DFT results

Calculations on an N atom (in C8H26N4Sn; bonded to H, 2 C and Sn; donating an H bond to O) of reacted Sn(NMe2)4 (turned into C8H26N4Sn (with H2 from the slab, on O)) on hydroxylated α-quartz SiO₂(0001) (9.7 geminal OH/nm²) (θ = 0.70 nm⁻²) with PBEsol ΔSCF on r2SCAN+rVV10 geometries (remark: not checked against measurements; other products may be lower) yield a XPS chemical shift of N 1s relative to nitrogen bonded to 2 C and Sn in gaseous tetrakis(dimethylamino)tin of 1.96 eV.
Calculations on an N atom (in C6H18N3Zr; bonded to 2 C and Zr, and to Hf of the surface; one of 2 alike) of the adsorbed product of the step O-H* + Zr(NMe2)4 → O-Zr(NMe2)3* + HNMe2 on hydroxylated monoclinic HfO2(-111), with 2.3 terminal OH and 2.3 bridging OH per nm² (coverage 0.76 per nm²) with HSE06 ΔSCF on r2SCAN+rVV10 geometries (remark: not checked against measurements; the product may have lower forms) yield a change in N 1s binding energy from that of N bonded to 2 C and Zr in tetrakis(dimethylamino)zirconium vapour of 0.25 eV.